DFT (r2SCAN) gives the (010) surface of V5S8 (C2/m) a specific surface energy of 0.7 J/m².
RPBE against the same mixture relaxed again gives CoScTe (F-43m) (compare: mixture) an energy above the competing-phase mixture (RPBE) of 81 meV per atom.
DFT (r2SCAN) gives ZnGeN2 (Pmc21) (temperature: 300) a κL along c at room temperature (r2SCAN-BTE) of 73.03 W/m·K.
r2SCAN+U predicts that Er2Mo2O7 (P21) has a volume per atom of 12 Å^3/atom.
r2SCAN+U gives Mg3NiO4 (R-3m) an E_f of -2.6 eV atom⁻¹.
hybrid DFT (HSE06) gives Mg6ZrS8 (Cmmm) an E_f of -1.6 eV atom⁻¹.
hybrid DFT (HSE06) gives Zn2AsN3 (Cmc21) an E_f of 0.0 eV atom⁻¹.
DFT (r2SCAN) predicts that X2-Lu2SiO5 (C2/c) has an E_f of -3.6 eV atom⁻¹.
Ziman's formula (on r2SCAN's electron-phonon coupling, with PBEsol's spin-orbit correction) gives WPt2 (Immm) (spin-orbit: if heavy) a phonon-limited TCR at room temperature (r2SCAN, including any SOC correction) of 0.352 % per K.
r2SCAN+rVV10 predicts that Ta9IrSb2 (P-4m2) has an E_f of -0.3 eV atom⁻¹.
DFT (r2SCAN) gives CaFe2Co2 (I4/mmm) an E_f of 0.2 eV atom⁻¹.
Boltzmann equation in PET-MAD, on a structure that the potential relaxed and DFT didn't predicts that Li2BaS2 (I4/mmm) (temperature: 300) has a ratio of coherences' conductivity κC to total lattice thermal conductivity at room temperature (Boltzmann equation, machine-learned force field) of 3.34 %, a proportion of heat-carrying phonon scattering due to 4-phonon interactions at room temperature (Peierls-Boltzmann equation, machine-learning force field) of 18.4 %, a Λ50 at room temperature (phonon BTE, MLIP) of 14.1 nm, a κL along a at room temperature (MLIP, BTE) of 4.87 W/m·K, a lattice thermal conductivity κb at room temperature from BTE calculations with an ML potential of 4.87 W/m·K and a κph ∥ c (300 K, BTE, ML potential) of 3.37 W/m·K.
r2SCAN+U, from the elastic constants predicts that NiO2 (Fd-3m) has a polycrystalline longitudinal sound velocity of 6.62 km/s, a polycrystalline transverse sound velocity of 3.81 km/s and an elastic Debye temperature of 581 K.
DFT (r2SCAN) predicts that In2B3Se3 (P-1) has a density of 3.21 g/cm³, an E_hull (compound itself excluded from the hull) of 55 meV per atom and an E_coh per atom of 4.25 eV atom⁻¹.
r2SCAN+rVV10 gives Sc2BiTe (P-6m2) a G-modulus of 40 GPa and a modulus of elasticity of 101 GPa.
phonons at Γ and the response to a field (r2SCAN) gives Cd2Te3O8 (C2/c) (temperature: 900, bands: hse06, carriers: electrons, doping: 19) a total (electronic + ionic) dielectric constant passed to AMSET of 15.0 and an effective polar optical phonon energy of 43 meV.
DFT (r2SCAN) predicts that ScHf3C4 (Pm-3m) has a compression modulus of 224 GPa.
DFT (r2SCAN) predicts that Na8Li(CN2)3(N3)3 (R3m) has an E_f of -0.4 eV atom⁻¹.
DFT (r2SCAN) gives Ag3InO6 (C2/m) a net magnetic moment μ of 0.0 Bohr magnetons per atom.
r2SCAN+U predicts that LiCu3Ti2O6 (C2/m) has an ion-clamped dielectric constant of 6.26, a lowest zone-center optical phonon frequency of 19 1/cm, a wavenumber of the highest vibrational mode at the Brillouin zone center with TO–LO splitting of 773 1/cm, a wavenumber of the lowest infrared-active vibration of 124 1/cm and a birefringence in the static limit of 2.04.
r2SCAN0 gives Na6Tb8O12(O2)3 (P21/c) (remark: 4f levels left out) a calculated lowest direct bandgap of 6.08 eV.
DFT (r2SCAN) gives the ZnTaO3 (101) surface (P-1) a specific surface energy of 0.7 J/m².
DFT (r2SCAN) gives CaBeF4 (I41/a) a volume per atom of 11 Å^3/atom.
DFT (r2SCAN) predicts that Sr3PbS4 (Pm-3m) has an electronic dielectric permittivity εel (r2SCAN meta-GGA) of 6.43.